DFT results

Within MACE-MPA-0 (machine-learned potential), Hf3Fe4Al (R-3m) is found to have a formation enthalpy of -0.33 eV per atom.
ULa₂O₆ (No. 164) was studied in DFT-PBEsol, where its formation enthalpy equals -3.39 eV per atom.
In₃B₂Sb₃P₂ (No. 12) was studied in DFT (r2SCAN) (remark: doubtful: it includes the strain energy of another functional's geometry), where its formation enthalpy equals 0.26 eV per atom.
Ba₃SrO₄ (No. 38) was studied in DFT (LDA) (remark: doubtful: it includes the strain energy of another functional's geometry), where its formation enthalpy equals -2.70 eV per atom.
Within PET-MAD-S 1.6 (machine-learned potential), IrGa2 (Fm-3m) is found to have a formation enthalpy of -0.42 eV per atom.
Ga₅NPAs₃ (No. 1) (P1 ordering, 40% unlike pairs) was studied in OFR2 (remark: doubtful: it includes the strain energy of another functional's geometry), where its formation enthalpy equals -0.34 eV per atom.
Within DFT (r2SCAN), YCo2NiGa4 (R-3m) is found to have a formation enthalpy of -0.36 eV per atom.
Y3Sc3Zn2N2 (R-3m) was studied in DFT-PBEsol, where its formation enthalpy equals -0.92 eV per atom.
Within PET-OMAD-S (machine-learned potential), Al₂NP (No. 31) is found to have a formation enthalpy of -0.78 eV per atom.
Within DFT-PBEsol, Cr₂Fe₃Ni₄ (No. 12) (remark: doubtful) is found to have a formation enthalpy of 0.00 eV per atom.
Ca₂Ag₂MnNi₇ (No. 6) was studied in hybrid DFT (HSE06) (remark: doubtful), where its formation enthalpy equals -0.15 eV per atom.
Within rev-vdW-DF2, In₂TeSe (No. 186) is found to have a formation enthalpy of -0.38 eV per atom.